Computed values

Q: What does r²SCAN+rVV10 give for rutile TiO2 with 1 Ca_Ti and 2 H_i per 8-f.u. cell (lowest-energy config. found, stress = 0, SG Cm, ideal rutile axes, a ≤ b) (remark: this method missed its lab check; undoped rutile TiO2 comes out much too soft)?
A: The soft TO mode frequency for E ∥ a is 182 cm-1, the wavenumber of the soft transverse optical phonon polarised along b is 155 cm-1, the soft TO mode frequency for E ∥ c is 108 cm-1, the relative weight of the soft mode in the phonon part of the permittivity (E ∥ a) is 0.41, the proportion of the ionic dielectric response along b arising from the soft phonon is 0.12 and the soft-mode fraction of the ionic dielectric tensor component ε_ion,cc is 0.15.

Q: What does DFT-r2SCAN give for an O atom (bonded to 2 In and 1 Zn; 3.93 Å from the defect) at an O vacancy holding one H (charge -1; as H on metal; the missing O was bonded to 1 In and 2 Ga; nearest metals Zn at 1.7 Å, In at 1.8 Å, In at 2.3 Å, In at 2.4 Å and Ga at 3.5 Å) in amorphous In-Ga-Zn oxide (In:Ga:Zn = 4:1:1) (remark: not checked against measurements; a learned potential made the glass; metals trap two of the electrons, and in HSE06 such forms are almost never as stable as charge +1; without the cell's charged background, about 0.2 eV higher per unit of positive charge; with the core hole its sign may differ)?
A: The initial-state O 1s binding energy relative to the average for oxygen in the defect-free film is -0.44 eV and the initial-state O 1s core-level binding energy shift relative to the same atom in the defect-free structure is -0.13 eV.